Q: What does HSE06 ΔSCF on r²SCAN+rVV10 geometries give for an N atom (in C4H12NOSi; bonded to 2 C and Si; accepting an H bond from O) of the adsorbed product of the step O-SiMe2(NMe2)* + N2O → O-SiMe(NMe2)(OMe)* + N2 (earlier: SiMe2(NMe2)2 binds at O-H and loses NMe2 as HNMe2) on silanol-terminated SiO₂ (α-cristobalite, (101) face) with 4.9 single ≡Si–OH sites per nm² (coverage 0.61 per nm²) (remark: its lab check passed, but had no case like this; the product may have lower forms)?
A: The core-level N 1s binding energy (from the vacuum level of the adsorbate-free surface, calibrated to one measured line) is 404.71 eV.